Calculated properties

Within a mean-field microkinetic model on optB88-vdW//rev-vdW-DF2 (worse than guessing on published processes), three-step thermal ALD of CoAl on the Al/Co-terminated (110) surface of CoAl with CoH(PF<sub>3</sub>)<sub>4</sub>, Al(N(CH<sub>3</sub>)<sub>2</sub>)3 and H<sub>2</sub> dosed in that order (doses: 10 Pa for 2 s then 100 Pa for 10 s then 100 Pa for 10 s, with 5 s purges) (remark: this model missed its lab check; growth from the precursor alone may be false; the cycles deposit an excess of the co-reactant's metal, with solid AlP favoured; not yet steady) is found to have a net growth per cycle of cobalt at a deposition temperature of 400 °C of 0.076 atoms/nm².